{"compound": "Ir2Ba5O10", "space_group": "C2221", "system": "(110)-oriented surface, terminated by half a plane of Ba4O2 over O, from the bulk band edges", "method": "r2SCAN", "ionization energy [eV]": 3.5}
{"compound": "Bi2LaBaS6", "space_group": "P21/c", "system": "(001)-oriented surface, terminated by Bi (out of BiS) over S, S (out of BiS), Ba, S, LaS, S, Bi, S, S, Bi, S, LaS, S, Ba and BiS, from the bulk band edges", "method": "HSE06", "ionization energy [eV]": 4.1}